RPBE on rescaled r2SCAN geometries gives a free-standing 1.14 nm thick (110) film of titanium disilicide (Cmcm) ([1-10] transport at 300 K, 20-atomic-layer slab with two Si-terminated surfaces, each cleaved 0.40 Å above the underlying Si layer) (remark: not checked against measurements) a ballistic conductance per width of 3.66 G₀/nm, a ballistic conductance per cross-sectional area of 0.247 ×10¹⁵ S/m², a ratio to the bulk's ballistic conductance per area of 1.04 and a ratio to the bulk's conductivity (at the same constant relaxation time) of 0.671.
RPBE//r2SCAN+rVV10 gives the reaction O-AlMe(OiPr)* + OH → O-AlMe(OCMe2)* + H2O (hydrogen abstraction by a radical; following O-H* + AlMe2(OiPr) → O-AlMe(OiPr)* + CH4; the grafted Al is bonded to one O and one OH of the surface) on α-cristobalite SiO2(101) with a single-silanol density of 4.9 nm⁻² (A_cell = 1.63 nm²) (remark: not checked against measurements) a reaction energy (from the separated reactants to the separated products) of -1.21 eV, a reaction energy (from the separated reactants to the adsorbed products, before desorption) of -1.57 eV and a desorption energy of the gaseous product of 0.36 eV.